Computed values

* a-InGaZnO4 cooled at a rate of 270 × 10¹² K/s, O atom (bonded to 3 In and 1 Zn; 3.78 Å from the defect) at interstitial H (charge +1; as a hydroxyl; nearest metals Zn at 2.6 Å, Zn at 2.6 Å, Zn at 2.7 Å, In at 2.9 Å and Ga at 3.1 Å): HSE06 on r²SCAN geometries (remark: such values missed their lab check; a learned potential made the glass) C_Q (e²qQ/h) of ¹⁷O -1.99 MHz